Crystal & Case & Functional & Remark & ⟨ICOHP⟩ of H–O bonds, added H bound to 1 O [eV] & Average covalent bond order ICOBI between H and O for newly added H bonded to 1 O \\
\hline
a rearranged form of amorphous SiO2 with free OH, after adsorbing 1.4 HF per nm² & 1.45 nm² cell & r2SCAN+rVV10 & a rebuilt layer, which a real surface needn't reach; from a provisional projection; one patch of a glass that a learned potential made & -9.32 & 0.78 \\
restructured amorphous Ta$_{2}$O$_{5}$ surface bearing OH groups following uptake of 0.8 HCl per nm² & periodic surface cell, 1.27 nm² in area & r2SCAN+rVV10 & from a provisional projection; one patch of a glass that a learned potential made; the starting surface has a lower form & -9.39 & 0.77 \\
initially bare hexagonal La2O3(0001), after adsorbing 3.3 HCl per nm² & 1.20 nm² cell & r2SCAN+rVV10 & a rebuilt layer, which a real surface needn't reach; from a provisional projection & -9.38 & 0.82 \\
restructured clean m-ZrO$_{2}$(001) after adsorption of 11.2 HBr molecules per nm² & periodic surface cell, 1.07 nm² in area & r2SCAN+rVV10 & a rebuilt layer, which a real surface needn't reach; from a provisional projection & -9.02 & 0.72 \\
rutile-type SnO$_{2}$(110) slab with 1.6 HF per nm² adsorbed on its originally bare surface & periodic surface cell, 1.29 nm² in area & r2SCAN+rVV10 & from a provisional projection; sensitive to the slab's thickness & -9.22 & 0.76 \\
initially bare bixbyite Y$_{2}$O$_{3}$(111) surface at an adsorbed HBr coverage of 6.2 nm⁻² & periodic surface cell, 1.94 nm² in area & r2SCAN+rVV10 & a rebuilt layer, which a real surface needn't reach; from a provisional projection & -9.08 & 0.75 \\